First-principles data

1. LiSnSbCl6 (space group P312), recoil-free γ-ray resonance absorption by antimony-121: r2SCAN+rVV10 Sb isomer shift relative to InSb -10.70 mm/s, signed quadrupole coupling constant (QCC) of Sb -0.52 mm/s, principal EFG component Vzz at the Sb site 1.20 ×10²¹ V/m², quadrupole asymmetry parameter for antimony 0.00
2. BiFeSbO6 (space group P312), 121Sb Mössbauer spectrum: r²SCAN Sb isomer shift relative to InSb 7.80 mm/s, signed quadrupole coupling constant (QCC) of Sb -1.52 mm/s, principal EFG component Vzz at the Sb site 3.46 ×10²¹ V/m², quadrupole asymmetry parameter for antimony 0.00
3. MgPd4PtSb (space group P4/mmm), 121Sb Mössbauer spectrum: r²SCAN Sb isomer shift relative to InSb 1.74 mm/s, signed quadrupole coupling constant (QCC) of Sb 1.25 mm/s, principal EFG component Vzz at the Sb site -2.85 ×10²¹ V/m², quadrupole asymmetry parameter for antimony 0.00
4. Cs8Sb2Te (space group Immm), recoil-free γ-ray resonance absorption by antimony-121: r2SCAN+rVV10 Sb isomer shift relative to InSb 0.82 mm/s, signed quadrupole coupling constant (QCC) of Sb 2.36 mm/s, principal EFG component Vzz at the Sb site -5.39 ×10²¹ V/m², quadrupole asymmetry parameter for antimony 0.04
5. GeSbCl (space group P2/m), recoil-free γ-ray resonance absorption by antimony-121: r2SCAN+rVV10 Sb isomer shift relative to InSb -2.77 mm/s, signed quadrupole coupling constant (QCC) of Sb 7.82 mm/s, principal EFG component Vzz at the Sb site -17.8 ×10²¹ V/m², quadrupole asymmetry parameter for antimony 0.00
6. Ca2EuSbO6 (space group Pc), recoil-free γ-ray resonance absorption by antimony-121: r²SCAN Sb isomer shift relative to InSb 8.23 mm/s, signed quadrupole coupling constant (QCC) of Sb 1.09 mm/s, principal EFG component Vzz at the Sb site -2.49 ×10²¹ V/m², quadrupole asymmetry parameter for antimony 0.77
7. Sn3Bi3Sb (space group P-1), recoil-free γ-ray resonance absorption by antimony-121: r2SCAN+rVV10 Sb isomer shift relative to InSb -1.95 mm/s, signed quadrupole coupling constant (QCC) of Sb 2.70 mm/s, principal EFG component Vzz at the Sb site -6.15 ×10²¹ V/m², quadrupole asymmetry parameter for antimony 0.71
8. Pd2SbTe3 (space group P-3m1), recoil-free γ-ray resonance absorption by antimony-121: r²SCAN Sb isomer shift relative to InSb -2.93 mm/s, signed quadrupole coupling constant (QCC) of Sb -5.96 mm/s, principal EFG component Vzz at the Sb site 13.6 ×10²¹ V/m², quadrupole asymmetry parameter for antimony 0.00